DFT results

At the r2SCAN meta-GGA level, orthorhombic LaPd2Ga (Pnma, #62) shows a bulk resistivity times mean free path along the axis where the product is largest of 28.4 ×10⁻¹⁶ Ω m².